Computed values

PET-MAD-S 1.6 (machine-learned potential) gives RbTlIn2I2Cl2 [P2/m, no. 10] (remark: doubtful: the cell and its end members may not have kept one structure) a mixing enthalpy with respect to P2/m RbTlIn2I4 and P2/m RbTlIn2Cl4 of 50.58 meV/atom.